{"compound": "Ti6C3S2", "space_group": "C2/m, monoclinic", "system": "-2% isotropic strain within the (100) plane", "method": "r2SCAN meta-GGA", "mean density of states in a window of roughly ±0.4 eV centred on EF [states/eV per atom]": 0.476, "elastic strain energy [meV per atom]": 10.19, "avg. in-plane stress (+ = tension) [GPa]": -6.335}
{"compound": "TaCrIr6", "space_group": "P4/mmm, tetragonal", "method": "OFR2", "formation energy [eV per atom]": -0.43}